## shirokshinite (K₀.₅Na₀.₅MgSi₂O₅F), -4.5% axial strain along [100] at fixed cross-section
DFT (PBEsol) results
energy relative to the unstrained cell: 17.30 meV/atom
uniaxial stress, positive in tension: -9.701 GPa

## MgPbSn₂Te₄ [P2/m], (001) in-plane biaxial strain of +4.5%
PET-MAD-S 1.6 (machine-learned potential) results
energy relative to the unstrained cell: 23.00 meV/atom
mean in-plane stress, positive in tension: 2.590 GPa

## Pt₂Au₃ [R3̄m], +2% (0001) biaxial strain, out-of-plane dimension fixed
EAM (force field) results
energy relative to the unstrained cell: 13.31 meV/atom
mean in-plane stress, positive in tension: 5.632 GPa

## ScTlSnBr6 [P312], +1.5% uniaxial strain along [1-100], other dimensions held
SevenNet-l3i5 (machine-learned potential) results
energy relative to the unstrained cell: 0.590 meV/atom
uniaxial stress, positive in tension: 0.323 GPa

## chalcopyrite zinc tin antimonide, (001) in-plane biaxial strain of +3.6%
AM05 results
energy relative to the unstrained cell: 15.55 meV/atom
mean in-plane stress, positive in tension: 2.182 GPa

## RbCl₂F [P4/mmm], +1% axial strain along [100] at fixed cross-section
vdW-DF-C09 results
energy relative to the unstrained cell: 0.299 meV/atom
uniaxial stress, positive in tension: 0.377 GPa

## wurtzite AlP [P63mc], +1% biaxial strain in the (0001) plane
DFT (r2SCAN) results
energy relative to the unstrained cell: 2.590 meV/atom
mean in-plane stress, positive in tension: 2.007 GPa

## B₇NP₆ [I4̄m2], -3.6% axial strain along [001] at fixed cross-section
DFT (r2SCAN) results
energy relative to the unstrained cell: 17.68 meV/atom
uniaxial stress, positive in tension: -14.52 GPa

## InAl3N3As [R3m], +1.5% biaxial strain in the (0001) plane
hybrid DFT (HSE06) results
remark: doubtful
energy relative to the unstrained cell: 5.301 meV/atom

## Pb₃Sn₃S₂Se₄ [P3̄m1], uniaxial strain ε = +2.25% along [11̄00]
DFT (PBEsol) results
energy relative to the unstrained cell: 2.430 meV/atom
uniaxial stress, positive in tension: 1.330 GPa

## C (carbon) [R3̄m], +1.2% [11̄00]/[0001] shear strain
r2SCAN+rVV10 results
remark: doubtful: the cell may not be fully relaxed
energy relative to the unstrained cell: -0.026 meV/atom
shear stress: -0.044 GPa

## cubic zinc selenide, uniaxial strain ε = +3% along [001]
DFT (r2SCAN) results
energy relative to the unstrained cell: 3.359 meV/atom
uniaxial stress, positive in tension: 1.636 GPa

## Fr₂RbH₃ [I4/mmm], (100) in-plane biaxial strain of -1%
revTPSS results
energy relative to the unstrained cell: 0.524 meV/atom
mean in-plane stress, positive in tension: -0.227 GPa

## Y2GeO5 [Cmc21], -1% biaxial strain in the (001) plane
DFT (r2SCAN) results
energy relative to the unstrained cell: 2.104 meV/atom
mean in-plane stress, positive in tension: -2.561 GPa

## Mg₃BN₃ (magnesium boron nitride) [P4/mmm], (001) in-plane biaxial strain of +1.5%
DFT (PBEsol) results
energy relative to the unstrained cell: 3.891 meV/atom
mean in-plane stress, positive in tension: 3.854 GPa

## cuprite copper(I) oxide, uniaxial strain ε = +1.5% along [111]
PET-OMAD-S (machine-learned potential) results
energy relative to the unstrained cell: -0.314 meV/atom
uniaxial stress, positive in tension: -0.881 GPa

## RbAsS₂ [Cc], (010) in-plane biaxial strain of +2%
SCAN+rVV10 results
energy relative to the unstrained cell: 3.169 meV/atom
mean in-plane stress, positive in tension: 0.847 GPa

## Rh2O3(II)-type indium(III) oxide, uniaxial strain ε = +1.5% along [010]
r2SCAN+D4 results
energy relative to the unstrained cell: 1.861 meV/atom
uniaxial stress, positive in tension: 3.273 GPa

## BaGaAlSe₄ [P4/nbm], (001) in-plane biaxial strain of -1.5%
DFT (PBEsol) results
energy relative to the unstrained cell: 2.854 meV/atom
mean in-plane stress, positive in tension: -0.964 GPa

## ordered Mg₀.₅Hg₀.₅Se₀.₇₅Te₀.₂₅ [P3m1], (0001) in-plane biaxial strain of +2%
SevenNet-l3i5+D3(BJ) (machine-learned potential) results
energy relative to the unstrained cell: 5.054 meV/atom
mean in-plane stress, positive in tension: 1.359 GPa

## WSTe [P3̄m1], (0001) in-plane biaxial strain of +2.4%
r2SCAN+rVV10 results
energy relative to the unstrained cell: 16.16 meV/atom
mean in-plane stress, positive in tension: 4.840 GPa

## ScSb₂Se₂S₂Br [C2/m], +2% axial strain along [010] at fixed cross-section
SevenNet-0+D3(BJ) (machine-learned potential) results
energy relative to the unstrained cell: 2.248 meV/atom
uniaxial stress, positive in tension: 1.489 GPa

## cubic sodium antimonide, +2.25% (001) biaxial strain, out-of-plane dimension fixed
PET-MAD-S 1.6 (machine-learned potential) results
energy relative to the unstrained cell: 3.507 meV/atom
mean in-plane stress, positive in tension: 0.915 GPa

## ordered Sn₀.₃₇₅Si₀.₁₂₅Ge₀.₅ [Cm], uniaxial strain ε = +3% along [001]
GFN1-xTB (tight binding) results
energy relative to the unstrained cell: 4.351 meV/atom
uniaxial stress, positive in tension: 1.662 GPa

## NaAlSe2 [C2], -2.4% uniaxial strain along [010]
DFT (r2SCAN) results
energy relative to the unstrained cell: 1.427 meV/atom
uniaxial stress, positive in tension: -0.523 GPa

## K₂TlTaSe₄ [I4̄2m], -3.6% (001) biaxial strain, out-of-plane dimension fixed
r2SCAN+D3(BJ)+SOC results
energy relative to the unstrained cell: 13.67 meV/atom
mean in-plane stress, positive in tension: -2.155 GPa

## ordered Cs₀.₅Rb₀.₅BiS₂ [C2], +3.6% [100]/[010] shear strain
DFT (PBEsol) results
energy relative to the unstrained cell: 0.915 meV/atom
shear stress: 0.234 GPa

## wurtzite boron phosphide, (112̄0) in-plane biaxial strain of +1.5%
WC results
energy relative to the unstrained cell: 7.197 meV/atom
mean in-plane stress, positive in tension: 6.289 GPa

## TaPt [Cmcm], (010) in-plane biaxial strain of +1.5%
EAM (force field) results
energy relative to the unstrained cell: 6.091 meV/atom
mean in-plane stress, positive in tension: 3.736 GPa

## ordered MgS₀.₆Se₀.₄ [Cm], (001) in-plane biaxial strain of +2.4%
PET-OMAD-S (machine-learned potential) results
energy relative to the unstrained cell: 4.592 meV/atom
mean in-plane stress, positive in tension: 1.317 GPa

## ordered Sn₀.₇₅Ge₀.₂₅S₀.₅Se₁.₅ [P3m1], uniaxial strain ε = -2.4% along [11̄00]
r2SCAN+D3(BJ)-ATM results
energy relative to the unstrained cell: 4.968 meV/atom
uniaxial stress, positive in tension: -2.683 GPa

## LiScSn₂O₆ [R3], uniaxial strain ε = +2.4% along [0001]
rigid-ion Morse (force field) results
energy relative to the unstrained cell: 4.296 meV/atom
uniaxial stress, positive in tension: 5.020 GPa